Simulation summary

compound; symmetry; theory; volume per atom [Å^3/atom]
In2AlSb3; Imm2; DFT-PBEsol; 33